First-principles data

- intermetallic SmZn₄ (I4/mmm): DFT (PBE) rigidity modulus 25.7 GPa, modulus of elasticity 69 GPa
- Ag₂RhSnSe₄ (silver rhodium tin selenide) (P2/m): r2SCAN meta-GGA formation enthalpy -0.30 eV/atom
- Bi₂Pb₃Si₃O₁₂ (P2₁): r2SCAN meta-GGA theoretical E_g^dir 3.55 eV
- Ca2EuSbO6 (R3): r2SCAN meta-GGA bulk modulus B 116 GPa
- BaFeBO4 (P63): r2SCAN+U+rVV10 theoretical E_g^dir 3.11 eV
- intermetallic MnFe₂IrPt₂ (P4/mmm): DFT (PBE) total magnetic moment per atom 0.00 Bohr magnetons per atom
- Ra₂AgReO₆ (radium silver rhenium oxide) (Fm-3m): DD-r2SCANH with spin-orbit coupling DD-r²SCANH E_g(min. direct) − E_g(fundamental) 0.13 eV
- NaLi₂BiS₃ (sodium lithium bismuth sulfide) (P3m1): r2SCAN+rVV10 atomic volume 20.6 Å³ per atom
- VO(OH) (Pnma): r2SCAN+U+rVV10 crystal density 4.01 g cm⁻³, decomposition energy (negative if stable) -14 meV per atom [lab value: density 4 g/cm³ (montroseite)]
- BaBF₅ (Pmn2₁): DFT (PBE) total magnetic moment per atom 0.00 Bohr magnetons per atom
- zinc blende aluminum phosphide (F-43m): HSEsol formation enthalpy -0.71 eV/atom [lab value: formation enthalpy -167 kJ/mol (zinc blende, 298 K)]
- Cs₃MnS₄ (cesium manganese sulfide) (C2/c): r2SCAN+rVV10 formation enthalpy -1.10 eV/atom